r2SCAN+D3(BJ) run on monoclinic ordered Hf0.5Ti0.5S2 (No. 12) finished: electron effective mass = 0.59 m_0